According to r2SCAN+rVV10, the tetragonal TaO2(101)/orthorhombic BaZnF4(110) interface (remark: this method failed a lab check: work of separation) has an ideal work of separation (W_sep) of 1.47 J m-2. According to r2SCAN+rVV10, the orthorhombic PtGe(001)/cubic FeS2(100) interface (remark: this method failed a lab check: work of separation) has an ideal work of separation (W_sep) of 1.35 J m-2.